DFT results

r²SCAN+SOC predicts that PtAuCuIn intermetallic [I-4m2, No. 119] has a N(E) within ~0.2 eV of EF of 0.279 states/eV per atom and a Fermi-surface average of vF of 9.840 10⁵ m/s. r²SCANh predicts that ScCuSe2 (scandium copper selenide) [P-3m1, No. 164] has a calculated electronic band gap of 1.0 eV. HSE06 predicts that the (11-20) surface of FeCo3Ni2 [P3m1] (6.1 Å film) has a work function Φ of 4.2 eV. HSE06 predicts that a neutral Al vacancy defect in Na2H4AlO4Cl [P4/nmm, No. 129] (48-atom cell) has a calculated E_LUMO − E_HOMO of 2.858 eV, a net magnetic moment of the simulation cell (spin only) of 1 Bohr magnetons and a max. atomic spin moment ms of 0.411 Bohr magnetons. HSE06 predicts that Li2ZnSnSe4 [Pc] has a calculated largest spacing between adjacent energy levels near the Fermi level of 2.610 eV and a calculated E_LUMO − E_HOMO of 2.610 eV. Measurements on it find a band gap of 2.0 eV (monoclinic). vdW-DF3-opt1 predicts that Ca3Hg2P4 (calcium mercury phosphide) [C2/m, No. 12] (remark: doubtful: it includes the strain energy of another functional's geometry) has an E_form of -0.7 eV per atom. SOGGA predicts that Mg3RuPd2In3 intermetallic [P-62m, No. 189] has an E_form of -0.3 eV per atom. r²SCAN+SOC predicts that La4Bi3Te [I4/mmm] has a N(E) within ~0.4 eV of EF of 0.356 states/eV per atom. r²SCAN+D3(BJ)-ATM predicts that Mg2Zn3S3O2 [P1] has a ΔE_mix vs. C2 Mg2Zn3O5 and C2 Mg2Zn3S5 of 26.74 meV per atom. r2SCAN predicts that Sb on the Sn site in Ag2ZnSnS2Te2 [Fmm2, No. 42] (1 in 4) has a lattice parameter a of 8.232 Å, a lattice constant b of 8.569 Å, a c-axis length of 12.42 Å, an avg. dopant–NN distance (4 neighbors) of 2.780 Å and a lattice volume change on a per-atom basis of 0.375 %. LDA gives ordered Mg0.5Cd0.5S0.75Se0.25 [Pmmm, No. 47] a compression modulus of 84 GPa. r2SCAN gives Zr on the Mg site in wolframite-type magnesium molybdate (1 in 4) (remark: doubtful) a max. atomic spin moment ms of 0.513 Bohr magnetons. r²SCAN+SOC predicts that Sr4Ir2Cd3In intermetallic [Cm, No. 8] has a calculated electronic band gap of 0.0 eV. HSE06 gives BaRh3Ge2 (barium rhodium germanide) [Imma, No. 74] a N(E) within ~0.4 eV of EF of 0.311 states/eV per atom. r2SCAN gives Hf3B2Bi [P6_3/mmc, No. 194] (remark: doubtful) a N(E) within ~0.4 eV of EF of 0.374 states/eV per atom. HSE06 predicts that Sc2Cr2CSi2 [C2/m, No. 12] has a calculated electronic band gap of 0.0 eV. HSE03 predicts that Mn on the Fe site in Ba3NbFe2O9 (barium niobium iron oxide) [P-3m1, No. 164] (1 in 4) has a net magnetic moment of the simulation cell (spin only) of 17 Bohr magnetons and a max. atomic spin moment ms of 4.127 Bohr magnetons. PBEsol gives neutral interstitial Te in Ba2Bi2O2Te3 [C2/m, No. 12] (27-atom cell) a calculated largest spacing between adjacent energy levels near the Fermi level of 0.378 eV and a calculated E_LUMO − E_HOMO of 0.378 eV. TM predicts that gamma-YDS has a calculated largest spacing between adjacent energy levels near the Fermi level of 4.856 eV and a calculated E_LUMO − E_HOMO of 4.856 eV. r²SCAN+rVV10 gives In on the Bi site in Ti6ZnBi intermetallic [Pm-3, No. 200] (1 in 4) a substitutional energy of -0.1 eV. PBEsol gives the (101) surface of V5Si3 [I4/mcm] (10.4 Å film) a surface energy σ of 2.6 J m⁻². HSE06 gives N on the O site (site 2 of 2) in LiC2HO2 [P-1, No. 2] (1 in 16) (remark: doubtful: the cell isn't fully relaxed) a substitutional energy of 4.4 eV. PBEsol predicts that Se on the Br site (4-fold site) in RbCu2Br3 (rubidium copper bromide) [Cmcm, No. 63] (1 in 12) has a substitutional energy of 0.7 eV. PBEsol gives Sb on the Be site in BeCN2 [I-42d, No. 122] (1 in 12) a substitutional energy of 5.4 eV. N12 gives the (110) surface of Sc2ZnGa [Fm-3m] (9.3 Å film) a N(E) within ~0.2 eV of EF of 0.942 states/eV per atom. SevenNet-l3i5 (machine-learned potential) predicts that a neutral Ca vacancy defect (17-fold site) in Ca3Ag4Al7 intermetallic [P-1, No. 2] (28-atom cell, from the pure elements) has a formation energy of 2.2 eV. LDA predicts that the neutral H interstitial in CsHgAlF6 (cesium mercury aluminum fluoride) [P312, No. 149] (27-atom cell) (remark: doubtful) has a calculated largest spacing between adjacent energy levels near the Fermi level of 2.267 eV. HSE06 gives N on the O site (10-fold site) in strontium monouranate [R-3m, No. 166] (1 in 16) a calculated E_LUMO − E_HOMO of 1.788 eV, a net magnetic moment of the simulation cell (spin only) of 1 Bohr magnetons and a max. atomic spin moment ms of 0.723 Bohr magnetons. SOGGA11 predicts that Si on the P site (site 2 of 2) in In6NP4As [R3, No. 146] (1 in 8) (remark: doubtful: it includes the strain energy of another functional's geometry) has a substitutional energy of 1.8 eV. r²SCAN+D3(BJ)-ATM predicts that Sb on the As site (site 3 of 3) in Ga7P2As5 [I-4m2, No. 119] (1 in 10) has a substitutional energy of 0.8 eV. MACE-MPA-0 (machine-learned potential) gives TaMnNi5Rh [Pmmm] an E_form of -0.3 eV per atom. HSEsol predicts that As substituting for Si in Sc3PdAl3Si2 [P31m] (1 in 6) (remark: doubtful: the average over energy may be far from the value at the Fermi level itself, and can even change the other way) has a N(E) within ~0.4 eV of EF of 0.334 states/eV per atom.